Cs4Na4Po3Te (I4mm); r2SCAN+SOC (remark: doubtful: it includes the strain energy of another functional's geometry); energy of mixing from CsNaPo and CsNaTe in the P4/nmm structure 1.562 meV/atom